DFT results

Task: estimate the r2SCAN ΔSCF on r2SCAN+rVV10 geometries result for a C atom (in C7H9; bonded to 3 H and C) of the adsorbed product of the step Ru(EtCp)2 → Ru(EtCp)* + EtCp* on Ru(0001) with one hcp-bound O atom per four top-layer Ru atoms (2×2 periodicity) (coverage 0.99 per nm²) (remark: its lab check passed, but had no case like this; the product may have lower forms; the hole is probably overscreened in this small cell).
Answer: Fermi-referenced C 1s XPS binding energy calibrated to a single measured peak 285.31 eV

Q: What does HSE06 ΔSCF on r2SCAN+rVV10 geometries give for a C atom (in C2H5Zn; bonded to 2 H, C and Zn) of the adsorbed product of the step O-H* + ZnEt2 → O-ZnEt* + C2H6 on hydroxyl-covered (0001) face of alpha-Al2O3 bearing 15.3 bridged OH groups per square nanometre (coverage 0.73 per nm²) (remark: its lab check passed, but had no case like this; the product may have lower forms)?
A: The binding energy Eb of the carbon 1s level with respect to the vacuum level of the surface without adsorbates (calibrated to one measured line) is 287.94 eV.

Task: estimate the PBEsol ΔSCF on r2SCAN+rVV10 geometries result for a C atom (bonded to 3 H and C, and to Mo of the surface) of intact adsorbed acetylacetone (enol) on bare Mo(110) (coverage 0.89 per nm²) (remark: its lab check passed, but had no case like this).
Answer: Fermi-referenced C 1s XPS binding energy calibrated to a single measured peak 285.11 eV

Q: What does HSE06 ΔSCF on r2SCAN+rVV10 geometries give for a C atom (in C7H6O; bonded to 3 C) of reacted benzaldehyde (inserted into a surface Si-O bond) on amorphous SiO2 bearing 4.1 OH groups per square nanometer (coverage 0.69 per nm²) (remark: its lab check passed, but had no case like this; one small patch, and a learned potential made the glass; the surface is metastable, as it has a lower form; other products may be lower)?
A: The binding energy Eb of the carbon 1s level with respect to the vacuum level of the surface without adsorbates (calibrated to one measured line) is 290.32 eV.

Q: What does HSE06 ΔSCF on r2SCAN+rVV10 geometries give for a C atom (in C4F5; bonded to 2 F and C, and to O of the surface) of reacted hexafluorobutadiene (split into C4F5 (on Hf and O) and F (on Hf)) on bare monoclinic HfO2(-111) (coverage 0.76 per nm²) (remark: its lab check passed, but had no case like this; other products may be lower)?
A: The binding energy Eb of the carbon 1s level with respect to the vacuum level of the surface without adsorbates (calibrated to one measured line) is 296.82 eV.

Task: estimate the RPBE ΔSCF on r2SCAN+rVV10 geometries result for a C atom (bonded to 3 H and C, and to Ru of the surface) of intact adsorbed acetylacetone (enol) on bare (110) face of RuAl (coverage 1.00 per nm²) (remark: its lab check passed, but had no case like this).
Answer: Fermi-referenced C 1s XPS binding energy calibrated to a single measured peak 285.01 eV

Q: What does PBEsol ΔSCF on r2SCAN+rVV10 geometries give for a C atom (in CH2O2; bonded to H and 2 O, and to Si of the surface) of reacted HCOOH (inserted into a surface Si-Si bond) on OH- and H-passivated Si(100)-2×1 (one of each per dimer, OH lining one side of the row and H the other) (coverage 0.85 per nm²) (remark: other products may be lower)?
A: The binding energy Eb of the carbon 1s level with respect to the vacuum level of the surface without adsorbates (calibrated to one measured line) is 291.59 eV.

Task: estimate the PBEsol ΔSCF on r2SCAN+rVV10 geometries result for a C atom (bonded to 2 H and C, and to Ir of the surface) of intact adsorbed AlEt3 on adsorbate-free Ir (111) facet (coverage 0.98 per nm²) (remark: its lab check passed, but had no case like this; partly dissociated, with a bond stretched by over 18%).
Answer: Fermi-referenced C 1s XPS binding energy calibrated to a single measured peak 284.03 eV

Task: estimate the RPBE ΔSCF on r2SCAN+rVV10 geometries result for a C atom (bonded to O and 3 C; one of 4 alike) of gaseous tetrakis(tert-butoxo)titanium (Ti(OtBu)4) (isolated molecule).
Answer: vacuum-referenced C 1s core-level binding energy calibrated against one experimental peak 291.62 eV and ΔBE(C 1s) vs. gas-phase CH4 (reference C bonded to 4 H) 0.78 eV

Q: What does PBEsol ΔSCF on r2SCAN+rVV10 geometries give for a C atom (bonded to 3 H and C; C-C 1.52 Å) of intact adsorbed SiH3(NiPr2) on bare a-InGaZnO4 (coverage 0.86 per nm²) (remark: its lab check passed, but had no case like this; one small patch, and a learned potential made the glass; partly dissociated, with a bond stretched by over 18%; at best metastable, as a reacted form is lower; a bond of the surface opens)?
A: The binding energy Eb of the carbon 1s level with respect to the vacuum level of the surface without adsorbates (calibrated to one measured line) is 291.09 eV.